Calculated properties

Crystal	Space group	Case	Method	Remark	Result
(010)-oriented Ge4Ti3Zr2 surface	P2_1/c	10.3 Å film	r2SCAN meta-GGA	-	surface energy γ 2.17 J/m^2
Al4O7Sr	C2/c	-	r²SCAN+rVV10	-	heat of formation -3.35 eV/atom
AlAu3Ca2Ga4	P-4m2	-	HSE06 hybrid DFT	-	electronic DOS in a window of about ±0.4 eV centered on the Fermi energy 0.349 states/eV per atom
PtS	P4_2/m	Hf dopant on a Pt site (site 1 of 3), 1 in 16	r2SCAN meta-GGA	doubtful	ΔE_sub -1.49 eV
As2Bi4S3	P-3m1	Te dopant on a S site (3-fold site), 1 in 12	SOGGA	doubtful: it includes the strain energy of another functional's geometry	ΔE_sub 0.18 eV
Al7Ti3	P-1	In dopant on an Al site (site 3 of 4), 1 in 21	GGA-PBEsol	-	ΔE_sub 0.66 eV
(010)-oriented GeSi3VW surface	Amm2	6.8 Å film	GGA-PBEsol	-	surface energy γ 2.25 J/m^2
EuAl2Ge2	P-3m1	neutral Al-on-Ge antisite, 30-atom cell	GGA-PBEsol	-	mean outward relaxation of the nearest neighbours around the defect -0.006 Å; maximum host-atom displacement Δr_max 0.038 Å
Th3P4-type La3Te4	-	Se dopant on a Te site, 1 in 16	GGA-PBEsol	-	ΔE_sub -0.55 eV
SSeSnZn	-	Cd dopant on a Zn site in a sheet, 1 in 9	GGA-PBEsol	doubtful	ionization potential (IP) 5.58 eV
ordered Cd0.125Zn0.875Te	P3m1	Al dopant on a Zn site (site 5 of 7), 1 in 21	r²SCAN+D3(BJ)	doubtful: it includes the strain energy of another functional's geometry	ΔE_sub 1.49 eV
ordered Ta0.25Nb0.75P	Cm	W dopant on a Ta site (site 2 of 2), 1 in 4	r2SCAN meta-GGA	-	cell parameter a 11.87 Å; unit-cell edge length b 3.334 Å; lattice parameter c 13.32 Å; doped-site bond distance d_avg, averaged over the 6 nearest neighbours 2.505 Å; relative change in mean atomic volume -0.638 %